Computed values

At the DFT-PBE level, a 2D sheet of Cr2AsPS8 (remark: doubtful: it includes the strain energy of another functional's geometry) shows a mixing energy relative to isostructural CrPS4 and CrAsS4 sheets of 2.731 meV per atom.